DFT results

DFT-LDA predicts that SnHgS$_{2}$ (tin mercury sulfide) (R3m) has a heat of formation of -0.30 eV atom⁻¹.

rVV10 predicts that Na$_{3}$ClI$_{2}$ (P$\bar{3}$m1) (remark: doubtful: it includes the strain energy of another functional's geometry) has a heat of formation of -1.68 eV atom⁻¹.

DFT (PBEsol) predicts that Ta2TiC3 (P-3m1) has a heat of formation of -0.79 eV atom⁻¹.

MACE-MPA-0 (machine-learned potential) gives the W-Mn compound W$_{3}$Mn (R$\bar{3}$m) a heat of formation of 0.08 eV atom⁻¹.

rev-vdW-DF2 gives the Sr-Al-Ga compound SrAl$_{2}$Ga$_{2}$ (I4/mmm) (remark: doubtful: it includes the strain energy of another functional's geometry) a heat of formation of -0.40 eV atom⁻¹.

DFT-LDA gives VSnS$_{3}$Se (P2$_{1}$/m) (remark: doubtful: it includes the strain energy of another functional's geometry) a heat of formation of -0.59 eV atom⁻¹.

DFT (PBE) predicts that Zr$_{4}$O$_{4}$TeS$_{3}$ (R3) has a heat of formation of -2.35 eV atom⁻¹.

DFT (PBE) predicts that MnTi$_{2}$O$_{4}$ (manganese titanium oxide) (Fd$\bar{3}$m) (remark: doubtful: it includes the strain energy of another functional's geometry) has a heat of formation of -2.64 eV atom⁻¹.

MACE-MPA-0 (machine-learned potential) gives CdHg5S5Se (P3m1) a heat of formation of -0.23 eV atom⁻¹.

DFT-LDA predicts that Sr$_{2}$CuO$_{4}$ (strontium copper oxide) (I4/mmm) has a heat of formation of -2.18 eV atom⁻¹.

PET-OMat-S (machine-learned potential) gives PdNiGe (Pmn21) a heat of formation of -0.36 eV atom⁻¹.

DFT (PBE) gives ZnSiN$_{2}$ (P3m1) (remark: doubtful) a heat of formation of -0.45 eV atom⁻¹.

DFT (PBEsol) predicts that B2 NiAl (Pm$\bar{3}$m) has a heat of formation of -0.69 eV atom⁻¹. Measurements on it find a formation enthalpy of -120 kJ/mol, or -0.61 eV/atom (B2).

DFT-LDA gives Ca$_{2}$NbTiO$_{6}$ (calcium niobium titanium oxide) (P4/mmm) (remark: doubtful: it includes the strain energy of another functional's geometry) a heat of formation of -3.31 eV atom⁻¹.

optB88-vdW predicts that the Hf-Ti-Au-Zn compound Hf$_{3}$TiAuZn (Cm) (remark: doubtful: it includes the strain energy of another functional's geometry) has a heat of formation of -0.31 eV atom⁻¹.

SevenNet-l3i5 (machine-learned potential) gives the Pt-Ni-Al compound PtNiAl$_{3}$ (P3m1) a heat of formation of -0.84 eV atom⁻¹.

DFT (PBE) predicts that ordered Hf$_{0.25}$Zr$_{0.75}$Mn$_{2}$ (P3m1) (remark: doubtful: it includes the strain energy of another functional's geometry) has a heat of formation of -0.22 eV atom⁻¹.

DFT-LDA gives Si$_{3}$GeC$_{2}$O$_{2}$S$_{2}$ (P1) (remark: doubtful: it includes the strain energy of another functional's geometry) a heat of formation of -0.77 eV atom⁻¹.

DFT (r2SCAN) predicts that a sheet of Al$_{4}$TeSeSO has a heat of formation of -1.06 eV atom⁻¹.

SevenNet-0 (machine-learned potential) predicts that LaCuSbO (P4/nmm) has a heat of formation of -1.68 eV atom⁻¹.

PET-OMAD-S (machine-learned potential) gives a sheet of CdI2-type MgI2 (P-3m1) (1 layer) (remark: doubtful: it includes the strain energy of another functional's geometry) a heat of formation of -1.23 eV atom⁻¹.

DFT (PBEsol) predicts that TiSiO$_{4}$ (P2) has a heat of formation of -2.93 eV atom⁻¹.

r2SCAN+rVV10 predicts that AuTlSe2 (I-4m2) (remark: doubtful: it includes the strain energy of another functional's geometry) has a heat of formation of -0.01 eV atom⁻¹.

SevenNet-l3i5 (machine-learned potential) gives the Fe-Co-Ni compound Fe$_{2}$CoNi (Pmmm) a heat of formation of -0.08 eV atom⁻¹.

PET-OMAD-S (machine-learned potential) gives CdHgTe2 (P3m1) a heat of formation of -0.25 eV atom⁻¹.

vdW-DF-cx predicts that K$_{3}$AgCr$_{2}$O$_{8}$ (potassium silver chromium oxide) (P$\bar{3}$m1) has a heat of formation of -1.98 eV atom⁻¹.

PET-MAD-S 1.6 (machine-learned potential) gives In$_{2}$NAs (P3m1) a heat of formation of -0.01 eV atom⁻¹.

PW91 predicts that Nb$_{3}$TiO$_{8}$ (niobium titanium oxide) (Cmmm) (remark: doubtful: it includes the strain energy of another functional's geometry) has a heat of formation of -2.76 eV atom⁻¹.

DFT (PBE) gives Ca3Zn6As3BiP2 (P31m) a heat of formation of -0.59 eV atom⁻¹.

DFT (PBE) gives chalcopyrite CuGaS$_{2}$ a heat of formation of -0.59 eV atom⁻¹.

DFT-LDA predicts that KRbSr$_{2}$Cl$_{6}$ (potassium rubidium strontium chloride) (Cmmm) (remark: doubtful: it includes the strain energy of another functional's geometry) has a heat of formation of -2.42 eV atom⁻¹.

DFT (PBEsol) gives Cs$_{4}$H$_{4}$Se$_{3}$SO$_{16}$ (P1) a heat of formation of -1.32 eV atom⁻¹.